DFT results

monoclinic PdTa<sub>2</sub>N<sub>3</sub>Br<sub>3</sub> (space group Cm, #8), tellurium incorporated on the bromine sublattice (site 3 of 3), on 1 of 9 sublattice sites by PBE+D3(BJ) → substitution energy 1.38 eV
orthorhombic Al<sub>3</sub>InP<sub>2</sub>AsSb (space group Pmm2, #25) by GGA-PBEsol (remark: doubtful) → hole mass (harmonic mean over directions) 0.227 m_e
FeB-type titanium monosilicide (space group Pnma, #62) by DFT-LDA → density of states within about 0.2 eV of the Fermi level 0.302 states/eV per atom
Ge3Si3C2 (space group R3m), Sb substituting for Si (next to 3 C and 1 Si), 1 in 12 by DFT-LDA (remark: doubtful: it includes the strain energy of another functional's geometry) → substitution energy 1.22 eV
rhombohedral TlBiTe<sub>2</sub> (thallium bismuth ditelluride) (space group R-3m, #166), (11-20)-oriented surface, 6.7 Å thin film by PET-OMat-S (machine-learned potential) → surface energy 0.37 J/m2
BiScO3 (space group R3c) by r²SCAN (remark: doubtful: it includes the strain energy of another functional's geometry) → energy of formation -2.58 eV/atom
MoSi2-type Ti<sub>2</sub>Pd(110) surface, 4.4 Å thin film by DFT-LDA (remark: doubtful: it includes the strain energy of another functional's geometry) → surface energy 2.31 J/m2
rhombohedral NiPd (space group R-3m, #166) by PW91 → net moment 0.52 μB/atom